Within r²SCAN, RuB₄ (ruthenium tetraboride) [P4₂/nmc] is found to have a rigidity modulus of 209 GPa and a Young's modulus of 513 GPa. Within r²SCAN, Ta₁₁Au₂C₉ [R3̄m] is found to have a rigidity modulus of 130.9 GPa and a Young's modulus of 340 GPa. Within r2SCAN+U+rVV10, V3O7 [P21/m] is found to have a rigidity modulus of 26 GPa and a Young's modulus of 64 GPa. Within r²SCAN, Re4Ir5B [P-6m2] is found to have a rigidity modulus of 196 GPa and a Young's modulus of 504 GPa.